* Zr<sub>4</sub>Te<sub>3</sub>S [Pm]: MACE-MPA-0 (machine-learned potential) incompressibility 94 GPa
* NbAl<sub>2</sub>Mn<sub>3</sub> [P4/mmm]: PET-OMat-S (machine-learned potential) incompressibility 149 GPa
* CoFe<sub>2</sub>Cu<sub>2</sub> [P2/m]: PET-OMat-S (machine-learned potential) incompressibility 161 GPa
* Ta<sub>2</sub>Nb<sub>4</sub>Mo<sub>5</sub>W [I4/mmm]: PET-OMAD-S (machine-learned potential) incompressibility 209 GPa
* VZn<sub>2</sub>Al [P4/mmm]: PET-OMAD-S (machine-learned potential) incompressibility 130 GPa
* Mg2YAg3 [P4/mmm]: PET-MAD-S 1.6 (machine-learned potential) incompressibility 62 GPa
* Sc<sub>4</sub>GaC<sub>2</sub>Sb [P-6m2]: MACE-MPA-0 (machine-learned potential) incompressibility 84 GPa
* Ta<sub>2</sub>AlW<sub>6</sub>Ti<sub>3</sub> [Imm2]: GGA-PBEsol incompressibility 208 GPa
* TaWMo<sub>2</sub>Si<sub>8</sub> [Pmmm]: GGA-PBEsol incompressibility 215 GPa
* Mg<sub>3</sub>Au<sub>2</sub>Ag [P4/mmm]: GGA-PBEsol incompressibility 85 GPa
* SiCO<sub>4</sub> [C222<sub>1</sub>]: GGA-PBEsol incompressibility 53 GPa
* NbNiRhAl<sub>3</sub> [I4/mmm]: PET-OMat-S (machine-learned potential) incompressibility 159 GPa
* AuAsSe<sub>4</sub> [P-1]: rVV10 incompressibility 20 GPa
* Ni<sub>3</sub>AuIn<sub>4</sub> [Im-3m]: GGA-PBEsol incompressibility 128 GPa
* MgMn<sub>3</sub>STe<sub>3</sub> [Amm2]: PET-OMat-S (machine-learned potential) (remark: not the ground state) incompressibility 41 GPa
* Pd<sub>4</sub>Se<sub>7</sub>S [P3m1]: rVV10 incompressibility 62 GPa